When gaseous GeCl3(dmae) (name: trichloro(2-dimethylaminoethoxy)germane) is calculated with G0W0@ωB97X-D3(BJ)//ωB97X-D3(BJ), the IE of occupied level 13, numbered from the top with degenerate levels merged is 15.2 eV, the IE of occupied level 14, numbered from the top with degenerate levels merged is 16.2 eV, the IE of occupied level 15, numbered from the top with degenerate levels merged is 16.6 eV, the IE of occupied level 16, numbered from the top with degenerate levels merged is 17.5 eV and the IE of occupied level 17, numbered from the top with degenerate levels merged is 18.2 eV.
When gaseous BH3(py) (name: trihydrido(pyridine)boron) is calculated with G0W0@ωB97X-D3(BJ)//ωB97X-D3(BJ), the IE of occupied level 13, numbered from the top with degenerate levels merged is 19.2 eV.
We ran G0W0@ωB97X-D3(BJ)//ωB97X-D3(BJ) on gaseous WOCl4(SMe2) (name: tetrachloro(dimethyl sulfide)oxotungsten) (remark: not checked against measurements) and found that its IE of occupied level 13, numbered from the top with degenerate levels merged is 14.7 eV, its IE of occupied level 14, numbered from the top with degenerate levels merged is 14.9 eV, its IE of occupied level 15, numbered from the top with degenerate levels merged is 14.9 eV, its IE of occupied level 16, numbered from the top with degenerate levels merged is 15.0 eV, its IE of occupied level 17, numbered from the top with degenerate levels merged is 15.3 eV and its IE of occupied level 18, numbered from the top with degenerate levels merged is 16.2 eV.
We ran G0W0@ωB97X-D3(BJ)//ωB97X-D3(BJ) on gaseous GaH(OEt) (name: ethoxohydridogallium) (remark: not checked against measurements) and found that its IE of occupied level 13, numbered from the top with degenerate levels merged is 23.9 eV, its IE of occupied level 14, numbered from the top with degenerate levels merged is 26.4 eV and its IE of occupied level 15, numbered from the top with degenerate levels merged is 30.3 eV.
When gaseous Cr(PF3)3 (name: tris(trifluorophosphine)chromium) is calculated with G0W0@ωB97X-D3(BJ)//ωB97X-D3(BJ) (remark: not checked against measurements; a ground state's spin is unsure), the IE of occupied level 13, numbered from the top with degenerate levels merged is 16.4 eV, the IE of occupied level 14, numbered from the top with degenerate levels merged is 17.1 eV, the IE of occupied level 15, numbered from the top with degenerate levels merged is 17.5 eV, the IE of occupied level 16, numbered from the top with degenerate levels merged is 18.2 eV, the IE of occupied level 17, numbered from the top with degenerate levels merged is 18.8 eV and the IE of occupied level 18, numbered from the top with degenerate levels merged is 19.3 eV.
We ran G0W0@ωB97X-D3(BJ)//ωB97X-D3(BJ) on gaseous W(CO)4(OH2) (name: aquatetracarbonyltungsten) (remark: not checked against measurements) and found that its IE of occupied level 13, numbered from the top with degenerate levels merged is 18.8 eV, its IE of occupied level 14, numbered from the top with degenerate levels merged is 21.8 eV, its IE of occupied level 15, numbered from the top with degenerate levels merged is 33.0 eV, its IE of occupied level 16, numbered from the top with degenerate levels merged is 34.0 eV and its IE of occupied level 17, numbered from the top with degenerate levels merged is 35.1 eV.
We ran G0W0@ωB97X-D3(BJ)//ωB97X-D3(BJ) on gaseous Rh(PF3)3 (name: tris(trifluorophosphine)rhodium) (remark: not checked against measurements) and found that its IE of occupied level 13, numbered from the top with degenerate levels merged is 16.3 eV, its IE of occupied level 14, numbered from the top with degenerate levels merged is 16.6 eV, its IE of occupied level 15, numbered from the top with degenerate levels merged is 17.5 eV, its IE of occupied level 16, numbered from the top with degenerate levels merged is 18.6 eV, its IE of occupied level 17, numbered from the top with degenerate levels merged is 19.1 eV and its IE of occupied level 18, numbered from the top with degenerate levels merged is 19.5 eV.
When gaseous Zn(SiMe3) (name: (trimethylsilyl)zinc) is calculated with G0W0@ωB97X-D3(BJ)//ωB97X-D3(BJ) (remark: not checked against measurements), the IE of occupied level 13, numbered from the top with degenerate levels merged is 22.9 eV.
When gaseous Hf(CF3)(NMe2)3 (name: tris(dimethylamido)(trifluoromethyl)hafnium) is calculated with G0W0@ωB97X-D3(BJ)//ωB97X-D3(BJ) (remark: not checked against measurements), the IE of occupied level 13, numbered from the top with degenerate levels merged is 15.7 eV, the IE of occupied level 14, numbered from the top with degenerate levels merged is 16.3 eV, the IE of occupied level 15, numbered from the top with degenerate levels merged is 17.5 eV, the IE of occupied level 16, numbered from the top with degenerate levels merged is 18.4 eV, the IE of occupied level 17, numbered from the top with degenerate levels merged is 20.1 eV and the IE of occupied level 18, numbered from the top with degenerate levels merged is 21.8 eV.
We ran G0W0@ωB97X-D3(BJ)//ωB97X-D3(BJ) on gaseous PtMe3(OH) (name: hydroxotrimethylplatinum) (remark: not checked against measurements) and found that its IE of occupied level 13, numbered from the top with degenerate levels merged is 15.9 eV, its IE of occupied level 14, numbered from the top with degenerate levels merged is 21.8 eV, its IE of occupied level 15, numbered from the top with degenerate levels merged is 22.4 eV, its IE of occupied level 16, numbered from the top with degenerate levels merged is 22.9 eV and its IE of occupied level 17, numbered from the top with degenerate levels merged is 28.8 eV.
We ran G0W0@ωB97X-D3(BJ)//ωB97X-D3(BJ) on gaseous SiCl(NH2)2 (name: diamidochlorosilicon) (remark: not checked against measurements) and found that its IE of occupied level 13, numbered from the top with degenerate levels merged is 17.8 eV, its IE of occupied level 14, numbered from the top with degenerate levels merged is 24.8 eV, its IE of occupied level 15, numbered from the top with degenerate levels merged is 26.8 eV and its IE of occupied level 16, numbered from the top with degenerate levels merged is 27.5 eV.
We ran G0W0@ωB97X-D3(BJ)//ωB97X-D3(BJ) on gaseous SbOF2 (name: difluorooxoantimony) (remark: not checked against measurements) and found that its IE of occupied level 13, numbered from the top with degenerate levels merged is 19.7 eV, its IE of occupied level 14, numbered from the top with degenerate levels merged is 29.1 eV, its IE of occupied level 15, numbered from the top with degenerate levels merged is 31.2 eV and its IE of occupied level 16, numbered from the top with degenerate levels merged is 36.5 eV.